## gallium antimonide (GaSb) (space group F-43m), slip by 1/6[11-2] on (111), in the glide set, with 10×10²⁰ free electrons per cm³
PBEsol on r2SCAN geometries results
remark: not checked against measurements
unstable stacking fault energy γ_usf with relaxation only normal to the slip plane: 1074 mJ/m²
generalized stacking fault energy (GSFE) at the end of the slip path, relaxed only normal to the fault plane: 40.0 mJ/m²

## tetragonal zirconium dioxide, chromium interstitial
DD-RSH-CAM results
Cr–O nearest-neighbour bond length for charge +5: 1.78 angstrom
Cr–O nearest-neighbour bond length for charge +4: 1.90 angstrom
Cr–O nearest-neighbour bond length for charge +3: 1.93 angstrom
Cr–O nearest-neighbour bond length for charge +2: 1.94 angstrom
Cr–O nearest-neighbour bond length for charge +1: 2.03 angstrom
Cr–O nearest-neighbour bond length for charge 0: 2.09 angstrom

## the reaction MoF6* + H* → MoF5* + HF* on Mo(110) precovered with 5.3 H per nm², 1.12 nm² cell
RPBE//rev-vdW-DF2 results
remark: only an estimate, as no saddle converged; further bonds break past the saddle
reaction barrier referenced to the separately adsorbed reactants: 0.84 eV

## hafnium silicate (HfSiO4) (space group I4_1/amd), hydrogen interstitial adjacent to the hydrogen interstitial, charge 0, C2 symmetry, atom: one of the defect's two H, with 1 H and 1 Hf as neighbours
r²SCAN results
angle between the adjacent H–H and H–Hf bonds: 80 °

## fluorosilicate glass (SiOF) with 7% F (modelled as Si36F8O68), one Cl2 molecule, at one cell's bottleneck, in a ring of 11 Si and 11 O atoms, centred 2.14 Å from the nearest atom of the undisturbed glass, closest contact Cl to O 2.73 Å
r2SCAN+rVV10 results
remark: the glass is a bond-switching model
hop length d over the migration barrier: 3.7 angstrom
net displacement of the most displaced host atom in the barrier-crossing event: 0.7 angstrom
ETS − E(shallower site) for that single hop at coarser settings: 0.14 eV
saddle-point energy of that single hop relative to its lower-energy endpoint (lower-precision settings): 0.93 eV

## B-tantala (space group C2/c), substitutional bismuth impurity at the tantalum site, with the pure elements as reservoirs
r2SCAN with HSE06 band edges results
remark: not checked against measurements
ΔHf (EF = E_VBM + Eg/2): 8.44 eV
most stable charge state with the Fermi level at midgap: -2 e

## diamond(111), with one H on each top C atom
HSE06 ΔSCF on r2SCAN+rVV10 geometries results
C 1s core-electron binding energy (CEBE) in the slab interior at ~2 Å depth, referred to vacuum and anchored to one measured line: 288.22 eV

## CF2 adsorbed on TiN(111), with a full layer of O in the places of the next N, and H on one O in three, coverage 1.08 per nm², intact
rev-vdW-DF2 results
remark: an idealized termination; at best metastable, as a reacted form is lower in r2SCAN+rVV10
closest bonding distance of adsorbate C to surface Ti: 2.15 angstrom

## fluorinated bixbyite Y2O3(111), F areal density 3.1 × 10¹⁴ cm⁻², reaction Y* + F* + HCl(g) → YCl* + HF(g) at a top Y atom (originally bonded to 3 O and 3 F), 1.94 nm² cell
ωB97M-V//r2SCAN+rVV10 results
remark: not checked against measurements
reaction energy of the ligand's uptake: -0.02 eV

## atomic Cl adsorbed on Si-terminated HfSi(210) (axes b < c < a)
optB88-vdW//rev-vdW-DF2 results
remark: the same calculation in rev-vdW-DF2 missed its lab check on binding energies
adsorption free energy in the harmonic approximation at 200 °C and 10 Pa: -3.10 eV
adsorption free energy in the harmonic approximation at 300 °C and 10 Pa: -2.90 eV
adsorption free energy in the harmonic approximation at 400 °C and 10 Pa: -2.70 eV

## gas-phase ion-pair formation e⁻ + AlMe(iBu) → AlMe⁺ + iBu⁻ + e⁻
ωB97M-V//ωB97X-D3(BJ) results
remark: not checked against measurements
thermodynamic threshold (T = 0 K): 9.26 eV

## vacuum-separated Hf0.5Zr0.5O2 (111) slab containing 3 cation planes and constructed from the non-centrosymmetric orthorhombic structure (space group Pca2_1), polar axis c, Hf and Zr in alternate planes, 1×2 cell, with 1 × (O²⁻ added on the positive face and O²⁻ taken off on the negative face) per 91 Å² cell
r2SCAN+rVV10 results
remark: not checked against measurements
polar displacement ratio u_mid/u_bulk (mid-film component along u_bulk): 91 %
absolute in-plane polar displacement of the cations with respect to the anions at mid-film: 0.214 angstrom
cation off-centring towards the positive face, measured relative to the anions at the film centre: 0.152 angstrom